Computed values

| crystal | symmetry | case | functional | result |
|---|---|---|---|---|
| zirconium dialuminide | No. 65 | (100) facet, slab: large | r2SCAN | adsorption energy of H by r2SCAN -0.40 eV; adsorption energy of N by r2SCAN -1.36 eV; adsorption energy of H less that of N by r2SCAN 0.96 eV |
| CuGeTi | No. 62 | (210) facet, slab: large | r2SCAN | adsorption energy of H by r2SCAN -0.63 eV |
| AsMo3Se15Ta5 | No. 8 | (010) facet, slab: large | r2SCAN | adsorption energy of H by r2SCAN -0.24 eV |
| Al18Hf3MgZn2 | No. 25 | (001) facet | r2SCAN | adsorption energy of H by r2SCAN 0.05 eV; adsorption energy of N by r2SCAN -1.63 eV; adsorption energy of H less that of N by r2SCAN 1.68 eV |